Calculated properties

With LDA (VWN), we obtain for fluorine at the nitrogen position (F_N) in Co3N (P6322) (1 in 6) an electronic DOS in a window of about ±0.4 eV centered on the Fermi energy of 1.316 states/eV per atom, a spin polarization near EF of -51.48 %, a net spin magnetisation per cell of 18.23 μ_B and a largest single-site spin moment (m_max) of 1.426 μ_B.
With r2SCAN+rVV10, we obtain for a neutral gallium vacancy (V_Ga) (site 3 of 3) in Ga5AlN5As (P3) (36-atom cell) a net spin magnetisation per cell of 3 μ_B and a largest single-site spin moment (m_max) of 0.478 μ_B.
Calculations on phosphorus at the germanium position (P_Ge) (site 4 of 8) in ordered Sn0.1875Si0.3125Ge0.5 (R3m) (4.17% P) with r2SCAN+SOC yield an electronic DOS in a window of about ±0.4 eV centered on the Fermi energy of 0.138 states/eV per atom.
Calculations on a (111)-oriented surface of NbRh3 (Pm-3m) (8.9 Å film) with r2SCAN+SOC yield an E_vac − EF of 4.93 eV.
Calculations on a (100)-oriented surface of RhCo2 (P4/nmm) (5.2 Å film) with AM05 yield an electronic DOS in a window of about ±0.2 eV centered on the Fermi energy of 1.449 states/eV per atom, a spin polarization near EF of -33.55 % and a largest single-site spin moment (m_max) of 1.934 μ_B.
Calculations on selenium at the fluorine position (Se_F) (3-fold site) in KH4F5 (I41/a) (1 in 20) with PBEsol yield a net spin magnetisation per cell of 1 μ_B.
Calculations on Zr2GaB (R-3m) with r²SCAN yield an electronic DOS in a window of about ±0.4 eV centered on the Fermi energy of 0.494 states/eV per atom.
With HISS, we obtain for a (100)-oriented surface of Sc2In3 (P4/m) (10.6 Å film) a calculated bandgap energy of 0.00 eV.
Calculations on Nb2FeB2 (P4/mbm) with PBEsol+DMFT yield a largest screened d-shell local moment in the paramagnetic phase of 1.478 μ_B and a maximum equal-time d-shell moment of 2.121 μ_B.
With HSE06, we obtain for a neutral tellurium vacancy (V_Te) (site 7 of 7) in ScGeSb3Te7 (P3m1) (36-atom cell) a calculated widest gap in the density of states around EF of 0.273 eV and a calculated energy gap between occupied and unoccupied states of 0.000 eV.
Calculations on a (10-11)-oriented film of PtAg2 (about 11 Å thick ({511} on the underlying cubic axes), with Au for the outermost Ag) with HSE06 yield an electronic DOS in a window of about ±0.2 eV centered on the Fermi energy of 0.294 states/eV per atom.
Calculations on LaPtGe2 (Cmcm) with PBEsol yield a ΔEf of -0.98 eV per atom.
Calculations on a (10-10)-oriented film of Cu7Zn2 (about 12 Å thick, with Au for the outermost Cu) with PBEsol yield an electronic DOS in a window of about ±0.2 eV centered on the Fermi energy of 0.356 states/eV per atom.
Calculations on a (001)-oriented surface of IrAg2Zn8 (Immm) (5.7 Å film) with LDA yield a calculated bandgap energy of 0.00 eV.
With SevenNet-l3i5 (machine-learned potential), we obtain for mercury at the indium position (Hg_In) in La4RhIn (C2/c) (1 in 4) a substitution energy of 0.17 eV.
With r²SCAN, we obtain for La substituting for Sc (next to 1 Co, 4 Rh, 6 Sc and 3 Zn) in Sc4Rh2CoZn (R-3m) (1 in 16) an electronic DOS in a window of about ±0.4 eV centered on the Fermi energy of 0.519 states/eV per atom.
With PBEsol, we obtain for a (010)-oriented film of SrLa5Ag6 (about 8 Å thick ({110} on the underlying cubic axes), with Au for the outermost Ag) an average nearest-neighbor distance ⟨dNN⟩ of 3.130 Å, a thickness t measured between outermost atomic centres of 5.487 Å and a nearest-neighbor distance between a substituted site and the rest of the film of 3.025 Å.
With r²SCAN, we obtain for TiTaCu (P4/nmm) a unit cell dimension a of 3.203 Å and a c of 9.048 Å.
With r²SCAN, we obtain for the (110) surface of PtPd4 (I4/m) (13.0 Å film) an E_vac − EF of 4.80 eV.
With PBEsol, we obtain for the (100) surface of Cu2SiSSe2 (Cmc21) (5.7 Å film) a surface energy per unit area of 0.24 J m⁻².
Calculations on a (11-20)-oriented surface of ordered Zr0.5Ti0.5C (R-3m) (9.5 Å film) with LDA yield an electronic DOS in a window of about ±0.2 eV centered on the Fermi energy of 0.326 states/eV per atom.
Calculations on V3Co (Pm-3n) with AM05 yield an electronic DOS in a window of about ±0.4 eV centered on the Fermi energy of 1.065 states/eV per atom.
Calculations on a (001)-oriented surface of Ti2TaGe6 (C222) (20.2 Å film) with HSE06 yield a calculated bandgap energy of 0.00 eV.
With PBEsol, we obtain for the (110) surface of FePt5 (P4/mmm) (7.7 Å film) an average nearest-neighbor distance ⟨dNN⟩ of 2.648 Å, a slab thickness between the outermost nuclei of 5.778 Å and a minimum interatomic distance of 2.558 Å.
With PET-OMAD-S (machine-learned potential), we obtain for Hf3Ti2In (Cmmm) a ΔEf of -0.10 eV per atom.
Calculations on a neutral silver-on-silicon antisite (Ag_Si) (site 2 of 2) in La2AgSi3 (Fmmm) (24-atom cell) with N12 yield an electronic DOS in a window of about ±0.4 eV centered on the Fermi energy of 0.490 states/eV per atom.
Calculations on manganese at the niobium position (Mn_Nb) in rhombohedral KNbO3 (1 in 7) with PBEsol yield a substitution energy of 6.11 eV.
With r2SCAN+D3(BJ), we obtain for cesium at the potassium position (Cs_K) in KBrF6 (R-3m) (1 in 8) a substitution energy of -0.01 eV.
Calculations on Ta6PdRhPt4 (I4/mmm) with LDA (VWN) yield an electronic DOS in a window of about ±0.4 eV centered on the Fermi energy of 0.641 states/eV per atom.
Calculations on MgSc3In2 (P-3m1) with PBEsol yield a bulk modulus K of 68 GPa.
With MACE-MPA-0 (machine-learned potential), we obtain for a (001)-oriented surface of MnTiF6 (Fm-3m) (11.9 Å film) a surface energy per unit area of 0.33 J m⁻².
Calculations on neutral interstitial indium (In_i) in CuIn2Bi2 (C2/c) (30-atom cell, from the pure elements) with r²SCAN (remark: doubtful) yield a defect formation enthalpy ΔHf of 1.07 eV.